| Compound | Symmetry | System | Method | Remark | Result |
|---|---|---|---|---|---|
| As1 Ga1 | F-43m, #216 | Au substituting for Ga at the As core of a 90° Shockley partial, Burgers vector 1/6⟨112⟩, line along ⟨110⟩, glide plane (111), core structure: glide set, with the double-period reconstruction, one defect per 16.0 Å of line | DFT (r2SCAN) | not checked against measurements | (+1/0) transition level above the bulk valence band maximum for the defect in bulk material 0.02 eV; (0/-1) transition level above the bulk valence band maximum for the defect in bulk material 0.27 eV; (-1/-2) transition level above the bulk valence band maximum for the defect in bulk material 0.57 eV |
| SiC | P63mc | interstitial O at the Si core of the Frank partial of vacancy type, 4H polytype, Burgers vector 1/4[0001], line along ⟨11-20⟩, fault plane (0001), lowest core structure found, one defect per 12.3 Å of line | DFT (r2SCAN) | not checked against measurements | ε(+2/0) − E_VBM,bulk at the core 0.75 eV; (0/-2) transition level above the bulk valence band maximum for the defect in bulk material 2.03 eV |
| C | Fd-3m, #227 | Co substituting for C at the 30° Shockley partial, Burgers vector 1/6⟨112⟩, line along ⟨110⟩, glide plane (111), core structure: glide set, with its core atoms paired along the line, one defect per 10.1 Å of line | DFT (r2SCAN) | not checked against measurements | ε(+1/0) − E_VBM,bulk at the core 0.67 eV; ε(0/-1) − E_VBM,bulk at the core 2.15 eV; (+1/0) transition level above the bulk valence band maximum for the defect in bulk material 1.60 eV; (0/-1) transition level above the bulk valence band maximum for the defect in bulk material 2.96 eV; (-1/-2) transition level above the bulk valence band maximum for the defect in bulk material 4.20 eV |